Simulation summary

We ran PBEsol on HSE06 geometries on a B_Mg-Ti_Mg pair in magnesium monoxide (MgO) (charge +2, spin 1/2, about C1 symmetry, nucleus: Mg with 6 O at 2.07 to 2.24 Å, 2.94 Å from the atom with the most spin) (remark: the isotropic part lacks core polarization) and found that its ²⁵Mg isotropic hyperfine coupling constant is -1.23 MHz and its ²⁵Mg axial hyperfine parameter b (A∥ = a + 2b) is -0.18 MHz.
When C on Si's site in beta-Si3N4 (P63/m) (net spin 1 μB at charge -3 and 0 μB at charge -4) is calculated with HISS (remark: one charge is never the lowest (negative U); it has rearranged away from the named sites; the same atoms are lower as another defect; an unsure charge correction; such values missed their lab check), the lattice relaxation energy in charge state -3, starting from the relaxed structure of charge state -4 is 2.38 eV, the Huang–Rhys factor for lattice relaxation after the charge-state change -4 → -3, evaluated in charge state -3 is 50, the ħΩ (charge -3, -3/-4 configuration coordinate) is 45 meV, the lattice relaxation energy in charge state -4, starting from the relaxed structure of charge state -3 is 1.91 eV, the Huang–Rhys factor for lattice relaxation after the charge-state change -3 → -4, evaluated in charge state -4 is 33 and the ħΩ (charge -4, -3/-4 configuration coordinate) is 55 meV.